{"compound": "free-standing HfO2 slab (parent phase: polar orthorhombic Pca21, orientation: (011), cation layers: 5)", "system": "polar axis c, bare", "method": "one-shot HSE06 on r2SCAN+rVV10 orbitals and geometries", "remark": "not checked against measurements", "ΔE_bulk of the parent phase relative to the m-phase (P21/c) [meV per cation]": 71.9}